| formula | symmetry | system | theory | lattice parameter a [Å] | c-axis length [Å] | mean dopant-site bond length (CN = 4) [Å] | per-atom volume change ΔV/V$_0$ [%] |
|---|---|---|---|---|---|---|---|
| trigonal ordered In$_{0.5}$Ga$_{0.5}$Sb | P3m1 | substitutional Se impurity at the Sb site (next to 3 Ga and 1 In), x_Se = 25% | GGA-PBEsol | 4.504 | 7.054 | 2.647 | -1.872 |
| rhombohedral ordered Ga$_{0.5}$Al$_{0.5}$P | R3m | substitutional C impurity at the P site (next to 1 Al and 3 Ga), in-plane biaxial strain of +4.5%, (0001) orientation (pseudocubic {111}), 1-in-14 substitution | GGA-PBEsol | 4.031 | 18.12 | 2.062 | -2.091 |